DFT results

Q: What does DFT (r2SCAN) give for AcOBr (space group P4/nmm)?
A: The mean electronic dielectric constant ε_∞ is 4.063, the long-wavelength index of refraction (isotropic average) is 2.016 and the birefringence (n_e − n_o) is -0.039.

Task: estimate the DFT (LDA) result for Zn3Al2Si3N8 (space group Pm) (remark: doubtful: it includes the strain energy of another functional's geometry).
Answer: formation energy from the elements -0.88 eV per atom